Calculated properties

monoclinic Sr5Se3STe [Cm]
functional: DFT (r2SCAN)
average distance from Se to its 6 nearest neighbors: 3.156 angstrom
average distance from S to its 6 nearest neighbors: 3.104 angstrom

monoclinic Li2ThGeSe4 [P2/m]
functional: hybrid DFT (HSE06)
average distance from Se to its 6 nearest neighbors: 2.865 angstrom